{"compound": "Lu3AlO6", "space_group": "Cmc21", "system": "Si on Al's site, in the growth that favours it most", "method": "r2SCAN with HSE06 band edges", "remark": "further charges may be stable", "defect formation energy ΔHD,q (q = +1, EF = EV) [eV]": -3.79}
{"compound": "Li7TaO6", "space_group": "R3, no. 146", "system": "oxygen self-interstitial", "method": "r2SCAN with HSE06 band edges", "no. of unpaired e⁻ (charge +2)": 0.00, "no. of unpaired e⁻ (charge +1)": 1, "no. of unpaired e⁻ (charge 0)": 0.00, "no. of unpaired e⁻ (charge -1)": 1, "no. of unpaired e⁻ (charge -2)": 0.00}
{"compound": "ZnTiF6", "space_group": "R-3, no. 148", "system": "zinc vacancy, in the growth that favours it most", "method": "r2SCAN with HSE06 band edges", "E_form (EF at midgap) [eV]": 0.77}
{"compound": "YBiSe3", "space_group": "P21/m", "system": "Sn on Bi's site", "method": "DD-RSH-CAM", "ε(0/+) − Ev [eV]": 0.95, "donor ionization energy (0/+) [eV]": 1.10, "acceptor ionization energy (-/0) [eV]": 0.98, "Ec − ε(-/0) [eV]": 1.08}
{"compound": "CsTmZnSe3", "space_group": "Cmcm, no. 63", "system": "thulium-on-cesium antisite, in the growth that favours it most", "method": "r2SCAN+rVV10 with HSE06 band edges", "remark": "further charges may be stable", "defect formation energy ΔHD,q (q = +2, EF = EV) [eV]": -0.41, "defect formation energy ΔHD,q (q = +1, EF = EV) [eV]": 1.81, "defect formation energy ΔHD,q (q = 0, EF = EV) [eV]": 4.25, "defect formation energy ΔHD,q (q = -1, EF = EV) [eV]": 6.16, "defect formation energy ΔHD,q (q = -2, EF = EV) [eV]": 8.87}
{"compound": "m-HfO2", "system": "tin dopant on a hafnium site neighboring a calcium dopant on a hafnium site", "method": "PBE0", "remark": "some electrons of Ca_Hf–Sn_Hf(-4) may be the host's own", "E_bind for Ca_Hf (q = -2) + Sn_Hf (q = -2) -> (Ca_Hf–Sn_Hf) (q = -4) (> 0 is attractive) [eV]": -0.65}
{"compound": "MgAl2SiN4", "space_group": "I-42m, no. 121", "system": "(1 0 1) face, terminated by a half layer of Mg, with N beneath, from the bulk band edges", "method": "DFT (r2SCAN)", "ionisation energy [eV]": 5.69}
{"compound": "ordered ferroelectric Hf0.5Zr0.5O2", "system": "iron diffusing interstitially, 3+ charge state, unpaired electrons: 1", "method": "RPA+ on r2SCAN's orbitals", "remark": "If the spin changes on the way, to 3 unpaired electrons, the barrier in r2SCAN in the smaller cell could be as low as 2.37 eV; If the spin changes on the way, to 5 unpaired electrons, the barrier in r2SCAN could be as low as 2.23 eV; If the spin changes on the way, to 5 unpaired electrons, the barrier in HSE06 could be as low as 2.06 eV; this method missed its lab check", "migration energy barrier in the [1 0 0] direction [eV]": 3.34}
{"compound": "Ba2GaSnAs", "space_group": "P2_1/m, no. 11", "system": "(1 0 -1) face, Sn-terminated, with Ba beneath", "method": "r2SCAN+rVV10", "work function [eV]": 2.97}
{"compound": "K4GeSe4", "space_group": "P-43n", "system": "Sb on Ge's site, site 6c at 0.25 0.5 0", "method": "r2SCAN+rVV10 with HSE06 band edges", "ε(0/+) − Ev [eV]": 1.58, "donor ionization energy (0/+) [eV]": 1.66, "acceptor ionization energy (-/0) [eV]": 2.33, "Ec − ε(-/0) [eV]": 0.90}
{"compound": "AlTe", "space_group": "P-6m2, no. 187", "method": "r2SCAN+rVV10", "calculated single-layer band gap [eV]": 2.09, "calculated smallest direct gap of the isolated layer [eV]": 2.70, "calculated monolayer bandgap with SOC [eV]": 1.98}
{"compound": "CsCuBr3", "space_group": "C2221", "system": "(001) surface, ending in half a plane of CsBr over Br, from the bulk band edges", "method": "r2SCAN+rVV10", "conduction band minimum below the vacuum level [eV]": 5.61}
{"compound": "SrIn2NpCl8", "space_group": "P2/m", "method": "r2SCAN+rVV10", "saturation magnetization [T]": 0.11, "spin polarization of the density of states at the Fermi level [%]": 56}
{"compound": "beta-TaON", "system": "(1 1 -1) face, O-terminated, with N beneath", "method": "DFT (r2SCAN)", "energy of occupied surface states above the valence band maximum [eV]": 0.24, "mean in-plane tensile surface stress [N/m]": 4.7}
{"compound": "MgO", "space_group": "Fm-3m", "system": "N on O's site next to N on O's site", "method": "hybrid DFT (HSE06)", "E_bind for Fermi level in the middle of the gap (> 0 is attractive) [eV]": -0.36, "E_bind for Fermi level at the conduction band minimum (> 0 is attractive) [eV]": -0.52, "E_bind for neutral defects (> 0 is attractive) [eV]": 0.18}
{"compound": "RbSbS2", "space_group": "P-1, no. 2", "system": "antimony-on-sulfur antisite, site 2i at 0.29 0.38 0.62, in the growth that favours it most", "method": "r2SCAN+rVV10 with HSE06 band edges", "defect formation energy ΔHD,q (q = +3, EF = EV) [eV]": -1.31, "defect formation energy ΔHD,q (q = +2, EF = EV) [eV]": -0.22, "defect formation energy ΔHD,q (q = +1, EF = EV) [eV]": 0.47, "defect formation energy ΔHD,q (q = 0, EF = EV) [eV]": 1.51, "defect formation energy ΔHD,q (q = -1, EF = EV) [eV]": 2.87}
{"compound": "LiZn(CO3)(OH)", "space_group": "Pmn2_1, no. 31", "system": "nitrogen dopant on an oxygen site, site 2a at 0 0.15 0.2", "method": "r2SCAN with HSE06 band edges", "remark": "further charges may be stable", "acceptor ionization energy (-/0) [eV]": 2.91, "Ec − ε(-/0) [eV]": 3.01}
{"compound": "Al7BN8", "space_group": "Cm, no. 8", "system": "phosphorus interstitial", "method": "r2SCAN with HSE06 band edges", "no. of unpaired e⁻ (charge +5)": 0.00, "no. of unpaired e⁻ (charge +3)": 0.00, "no. of unpaired e⁻ (charge +2)": 1, "no. of unpaired e⁻ (charge +1)": 0.00, "no. of unpaired e⁻ (charge 0)": 1, "no. of unpaired e⁻ (charge -1)": 0.00}
{"compound": "BaIrO5", "space_group": "P-1", "system": "neutral O vacancy, site 2i at 0.18 0.71 0.15, O-rich", "method": "DFT (r2SCAN)", "defect formation energy without geometry optimisation [eV]": 1.62, "change in total magnetic moment [μ_B]": 0.0}
{"compound": "Sr2Zn2O2SeS", "space_group": "P3m1, no. 156", "system": "nitrogen dopant on a selenium site", "method": "hybrid DFT (HSE06)", "acceptor ionization energy (-/0) [eV]": 1.02, "Ec − ε(-/0) [eV]": 2.08}
{"compound": "ScPtSn", "space_group": "P-62c, no. 190", "system": "(10-10) face, Sc-terminated, with Sc and 2 Pt beneath", "method": "DFT (r2SCAN)", "surface energy γ [J/m²]": 1.43}
{"compound": "ordered Sn0.25Ge0.75O2", "space_group": "Immm, no. 71", "system": "nitrogen dopant on an oxygen site, site 4j at 0.5 0 0.31", "method": "r2SCAN with HSE06 band edges", "PL FWHM (300 K, hole capture, initial charge -1) [eV]": 0.67}
{"compound": "Mg2CdTe3", "space_group": "Cc, no. 9", "system": "cadmium vacancy", "method": "r2SCAN+rVV10 with HSE06 band edges", "FWHM at room temperature of the luminescence from electron capture by a centre of charge -1 [eV]": 0.34}
{"compound": "Cu2HgSiTe2Se2", "space_group": "C2, no. 5", "system": "nitrogen dopant on a selenium site, in the growth that favours it most", "method": "r2SCAN+rVV10 with HSE06 band edges", "defect formation energy ΔHD,q (q = 0, EF = EV) [eV]": 3.31, "defect formation energy ΔHD,q (q = -1, EF = EV) [eV]": 3.33}